monoclinic Co₅FeMn₂Hf₄ in C2/m, monoclinic by MACE-MPA-0 (machine-learned potential) -> transverse sound velocity vt of the polycrystalline aggregate 2.382 km s⁻¹, Debye temperature from elastic constants 330.3 K
monoclinic ordered HgSe₀.₇₅S₀.₂₅ in Pm, monoclinic by rev-vdW-DF2 -> effective mass of electrons 0.29 m0
Ca2Pd2Au3 in C2/m, (001) surface, 6.4 Å film by r2SCAN meta-GGA -> workfunction 4.44 eV
Al₅NiRh₂Ru₂, (110) film, thickness: approx. 8 Å by optB86b-vdW -> density of states within about 0.2 eV of the Fermi energy 0.531 states/eV per atom